crystal & space group & system & theory & remark & result & lab value \\
\hline
InP$_3$ & R$\bar{3}$m, no. 166 & - & DFT-HSE06 & - & computed band-gap energy 0.00 eV & - \\
Fe$_2$ThB$_6$ & Immm, no. 71 & - & DFT-r2SCAN & - & computed band-gap energy 0.00 eV & - \\
WRb$_4$O$_5$ & C2, no. 5 & - & DFT-r2SCAN & - & crystal density 4.92 g/cm³; energy relative to competing phases 18 meV/atom; cohesive energy 4.58 eV/atom & - \\
Se5S & C2/c & - & rev-vdW-DF2 & - & ΔH$_f$ 0.07 eV/atom & - \\
Ti$_3$Si & Pm$\bar{3}$n, no. 223 & - & DFT (LDA) & - & crystal density 4.89 g/cm³; density of states at the Fermi level 1.42 per eV per atom & - \\
orthorhombic SnSe & Pnma, no. 62 & - & DFT-r2SCAN & - & highest hole effective mass in any crystal direction 0.70 m_0; energy separation between the highest and second-highest valence bands at the VBM k-point 0.38 eV; minimum energy separation to the next conduction band for states near the CBM 0.56 eV; minimum energy spacing between the highest and second-highest valence bands near the band edge 0.03 eV; in-plane m*$_h$,min (r²SCAN) 0.17 m_0; r2SCAN in-plane hole effective mass anisotropy ratio (max/min) 1.1 & hole mass 0.15 m_e (orthorhombic, distorted NaCl) \\
LuSeF & Pmmn, no. 59 & - & r²SCAN, of the electrons alone & - & optical anisotropy Δn 0.664; refractive index 2.073 & - \\
ScZnKTe$_3$ & Cmcm, no. 63 & - & r²SCAN, of the electrons alone, at long wavelengths & - & refractive index 2.675; optical anisotropy Δn 0.639 & - \\
ScBi$_2$O$_4$I & P4/mmm, no. 123 & - & DFT-r2SCAN & - & crystal density 7.74 g/cm³; energy relative to competing phases 56 meV/atom; cohesive energy 4.63 eV/atom & - \\
NbTe$_2$ & R$\bar{3}$m, no. 166 & - & r²SCAN+rVV10 & - & ΔH$_f$ -0.51 eV/atom & - \\
CsLiHfZrS5 & Cm & - & r²SCAN+rVV10 & - & crystal density 3.78 g/cm³; energy relative to competing phases 17 meV/atom; cohesive energy 5.14 eV/atom & - \\
Nb$_2$SrO$_6$ & Pmc2$_1$, no. 26 & - & DFT-r2SCAN & - & magnetization M 0.00 μ_B/atom & - \\
La$_4$O$_5$S & P$\bar{3}$m1, no. 164 & temperature: 300 & DFT-r2SCAN & - & r2SCAN BTE 4ph share of heat-carrying phonon scattering at T = 300 K 17 %; cutoff MFP giving half of the total lattice thermal conductivity at 300 K by the BTE with the r2SCAN meta-GGA 12.6 nm & - \\
Cu$_2$S & P42$_1$2, no. 90 & - & r²SCAN+D4 & - & crystal density 5.39 g/cm³; energy relative to competing phases 49 meV/atom; density of states at the Fermi level 0.03 per eV per atom & Cu2S (chalcocite, P21/c): density 5.785 g/cm³ \\
IrThY$_3$I$_5$ & Cm, no. 8 & - & r²SCAN+rVV10 & - & volume 34.2 Å^3/atom & - \\
Cd$_8$Te$_7$Cl$_2$ & Cm, no. 8 & - & r²SCAN+rVV10 & - & effective mass of electrons 0.17 m_0 & - \\
ZrHfSeS$_5$ & Pm, no. 6 & - & r²SCAN+rVV10 & - & minimum energy spacing between the highest and second-highest valence bands near the band edge 0.34 eV & - \\
Ru$_2$Mg$_4$Y$_3$ & I4/mmm, no. 139 & - & DFT-PBEsol & - & volume 22.2 Å^3/atom & - \\
RuYB$_2$ & Pnma, no. 62 & - & DFT-r2SCAN & - & spin polarization P of the electric current (P < 0 for minority spin) 0.0 %; ω$_p$,min over all directions 2.02 eV; maximum plasma frequency over all directions 2.18 eV; product of bulk resistivity and electron mean free path 22.5 10⁻¹⁶ Ω m²; resistivity–mean free path product along the most favorable axis 20.2 10⁻¹⁶ Ω m²; ρ × λ (worst-case axis) 25.2 10⁻¹⁶ Ω m² & - \\
NaRb$_2$SbCl$_6$ & Fm$\bar{3}$m, no. 225 & - & r²SCAN+rVV10 & - & ΔH$_f$ -1.80 eV/atom & - \\
GaLi$_3$GeO$_5$ & Pna2$_1$, no. 33 & - & DFT-r2SCAN & - & crystal density 3.81 g/cm³; energy relative to competing phases -5 meV/atom; cohesive energy 4.74 eV/atom & - \\
SrS$_2$C$_2$N$_2$ & C2/m, no. 12 & - & DFT-r2SCAN & - & crystal density 2.41 g/cm³; cohesive energy 5.17 eV/atom & - \\
LiMgHg & I4mm & - & DFT-r2SCAN & - & width of the spectral range with hyperbolic behavior 0.00 eV; metric chroma (C*) 4; CIELAB lightness 87; redness (a*) 2; colour coordinate b* -3; smallest principal plasma frequency ħω_p 5.83 eV & - \\
PaO2 & Fm-3m & - & DFT-r2SCAN & - & ΔH$_f$ -3.83 eV/atom & - \\
MgV2CN2 & P-3m1 & - & PBEsol, quasi-harmonic to first order & - & average linear thermal expansion coefficient at 300 K (PBEsol) 9.2 ppm/°C; DFT-PBEsol average linear TEC in the range 300–1000 K 11.1 ppm/°C; average Grüneisen parameter at 300 K (PBEsol) 2.10; thermal pressure coefficient αK_T at 300 K (PBEsol) 6.97 MPa/K & - \\
BeNa$_2$Cl$_4$ & Pmn2$_1$, no. 31 & - & r²SCAN, for one domain at 0 K & relaxed again to an a axis 11% shorter than its try's & absolute c-axis piezoelectric strain coefficient d$_{33}$ 8.7 pC/N & - \\
Lu2IrPd & Fm-3m & - & DFT-PBEsol & - & magnetization M 0.00 μ_B/atom & - \\
WOSCl$_6$ & C2, no. 5 & - & DFT-r2SCAN & - & computed band-gap energy 0.65 eV & - \\
NbOCl$_2$ & C2, no. 5 & - & r²SCAN+rVV10 with independent particles and HSE06's gap & - & independent-particle electronic dielectric constant 5.17; theoretical maximum solar cell efficiency for a film 500 nm thick 13.3 %; α at λ = 589 nm 1.34 per μm & - \\
Bi$_3$S$_4$ & P2$_1$/m, no. 11 & - & DFT-r2SCAN & - & rms group velocity of electrons at the Fermi energy 7.63 10⁵ m/s; intermediate plasma frequency ω$_p$ normalized to the smallest ω$_p$ 3.6 & - \\
Nb$_7$Zr & P4/mmm, no. 123 & - & DFT-r2SCAN & - & volume 18.6 Å^3/atom & - \\
Ta$_2$NaKO$_6$ & R3m, no. 160 & - & DFT-r2SCAN & - & volume 12.5 Å^3/atom & - \\